Simulation summary

MACE-MPA-0+D3(BJ) (machine-learned potential) gives a neutral missing Ga atom in InGaS2 in No. 160 (28-atom cell, chemical potentials of the pure elements) a formation energy of 2.3 eV.

AM05 predicts that a neutral Ge vacancy (next to 3 C) in Ge3C in P63mc (32-atom cell, Ge-rich) (remark: doubtful: it includes the strain energy of another functional's geometry) has a formation energy of -0.3 eV.

PET-MAD-S 1.6 (machine-learned potential) gives a neutral Nb vacancy in Ti2NbN3 in Immm (30-atom cell, from the pure elements) a formation energy of 1.1 eV.

MACE-MPA-0+D3(BJ) (machine-learned potential) predicts that a neutral Si vacancy (site 2 of 2) in SnSi2C3 in P3m1 (24-atom cell, from the pure elements) has a formation energy of 5.6 eV.

PET-OMat-S (machine-learned potential) gives a neutral missing Ga atom (4-fold site) in Ga2NAs in No. 156 (36-atom cell, chemical potentials of the pure elements) a formation energy of 0.9 eV.

PBEsol predicts that a neutral missing S atom in Nb4C2PS in No. 187 ((0001) biaxial strain ε = +2.4%, 32-atom cell, relative to the pure elements) (remark: doubtful: it includes the strain energy of another functional's geometry) has a formation energy of 2.9 eV.

LDA gives a neutral missing O atom (site 1 of 3) in alpha-BiB3O6 in No. 5 (30-atom cell, chemical potentials of the pure elements) (remark: doubtful: it includes the strain energy of another functional's geometry) a formation energy of 6.6 eV.

MACE-MPA-0 (machine-learned potential) predicts that a neutral Sb vacancy (next to 4 Ga) in InGa2Sb3 in I-4m2 (30-atom cell, from the pure elements) (remark: doubtful) has a formation energy of 2.5 eV.

PET-MAD-S 1.6 (machine-learned potential) predicts that a neutral native Sc interstitial in D019 Sc3In (supercell of 24 atoms, under indium-rich conditions) has a formation energy of 3.6 eV.

PBE predicts that a neutral missing In atom (next to 6 In and 6 Zr) in ZrTiInC in No. 187 (32-atom cell, chemical potentials of the pure elements) (remark: doubtful: it includes the strain energy of another functional's geometry) has a formation energy of 2.3 eV.

PBEsol predicts that a neutral missing Ti atom (site 1 of 3) in Ti4Pt4Ge3Si in No. 38 (24-atom cell, chemical potentials of the pure elements) has a formation energy of 4.5 eV.

PBEsol gives a neutral missing Fe atom in FeMn in No. 221 (supercell of 32 atoms, under iron-rich conditions) a formation energy of 2.2 eV.

MACE-MPA-0 (machine-learned potential) predicts that a neutral Mo-on-Ta antisite in TaMoS4 in No. 187 (24-atom cell, chemical potentials of the pure elements) (remark: doubtful: it includes the strain energy of another functional's geometry) has a formation energy of 0.2 eV.

PBE gives a neutral Si vacancy (site 1 of 7) in Ge3Si7 in P1 (30-atom cell, Ge-rich) (remark: doubtful) a formation energy of 3.2 eV.

PBE gives a neutral missing Ta atom in HfTaSi2 in No. 166 (28-atom cell, chemical potentials of the pure elements) (remark: doubtful: it includes the strain energy of another functional's geometry) a formation energy of 1.9 eV.

r²SCAN gives a neutral Si-on-Sn antisite in SnSiO4 in No. 65 (in-plane biaxial strain of -1.5%, (010)-oriented ({110} in the tetragonal setting), supercell size 24 atoms, elemental reference states) (remark: doubtful: it includes the strain energy of another functional's geometry) a formation energy of -2.9 eV.